Calculated properties

NiPd₂O₄ [Cmmm, orthorhombic]; GAM (remark: doubtful: the cell and its end members may not have kept one structure); energy of mixing from Ni3O4 and Pd3O4 in the Cmmm structure: -27.40 meV/atom